r²SCAN predicts that Ti$_3$NiSi$_4$ (space group Pm, no. 6) (+2.25% biaxial (001) strain at constant perpendicular cell length) has an electronic DOS in a window of about ±0.2 eV centered on the Fermi energy of 0.460 states/eV per atom.
GGA-PBE gives WMoN2 (space group P3m1) (-1.5% biaxial strain in the (0001) plane) an electronic DOS in a window of about ±0.2 eV centered on the Fermi energy of 0.352 states/eV per atom, a strain energy of 11.07 meV/atom and a mean in-plane stress σ$_∥$ (positive = tensile) of -11.68 GPa.
r²SCAN predicts that a 2D slab of MoZrSe$_4$ (constrained to the MoReSe$_4$ lattice) has an electronic DOS in a window of about ±0.2 eV centered on the Fermi energy of 0.472 states/eV per atom.
LDA predicts that MoSnS$_4$ (space group P2/m, no. 10) has an electronic DOS in a window of about ±0.2 eV centered on the Fermi energy of 0.413 states/eV per atom.
GGA-PBEsol gives CoAg (space group P3m1, no. 156) (under biaxial strain of -1% in the (0001) plane) an electronic DOS in a window of about ±0.2 eV centered on the Fermi energy of 0.530 states/eV per atom, an average Fermi velocity of 5.175 10⁵ m/s, a spin polarisation near the Fermi level of -43.69 %, a largest on-site spin moment of 1.768 μ_B, a strain energy of 3.072 meV/atom and a mean in-plane stress σ$_∥$ (positive = tensile) of -3.591 GPa.
GGA-PBE predicts that A15 V$_3$Si (space group Pm$\bar{3}$n, no. 223) (under biaxial strain of +1% in the (001) plane) has an electronic DOS in a window of about ±0.2 eV centered on the Fermi energy of 1.473 states/eV per atom, a strain energy of 1.068 meV/atom and a mean in-plane stress σ$_∥$ (positive = tensile) of 2.459 GPa.
revPBE gives IrPtSi$_2$ (space group P2$_1$/m, no. 11) (under biaxial strain of -1% in the (010) plane) an electronic DOS in a window of about ±0.2 eV centered on the Fermi energy of 0.140 states/eV per atom.
GGA-PBE predicts that Cd$_3$Al (space group I4/mmm, no. 139) (at a pressure of 8 GPa) has an electronic DOS in a window of about ±0.2 eV centered on the Fermi energy of 0.324 states/eV per atom and an average Fermi velocity of 14.09 10⁵ m/s.
TPSS gives Hf2VCN2 (space group P-3m1) (remark: doubtful) an electronic DOS in a window of about ±0.2 eV centered on the Fermi energy of 0.442 states/eV per atom.
GGA-PBE gives LiTiPd$_2$ (space group Fm$\bar{3}$m, no. 225) an electronic DOS in a window of about ±0.2 eV centered on the Fermi energy of 0.851 states/eV per atom and an average Fermi velocity of 3.787 10⁵ m/s.
GGA-PBEsol predicts that SnZr2CGe2 (space group I-4m2) (-4.5% biaxial strain in the (001) plane, other dimensions held) has an electronic DOS in a window of about ±0.2 eV centered on the Fermi energy of 0.411 states/eV per atom, a strain energy of 58.33 meV/atom and a mean in-plane stress σ$_∥$ (positive = tensile) of -9.629 GPa.
LDA predicts that ordered TiSi$_{0.5}$Ge$_{0.5}$ (space group Pmma, no. 51) (under biaxial strain of +1.5% in the (100) plane) has an electronic DOS in a window of about ±0.2 eV centered on the Fermi energy of 0.433 states/eV per atom, a strain energy of 2.353 meV/atom and a mean in-plane stress σ$_∥$ (positive = tensile) of 1.771 GPa.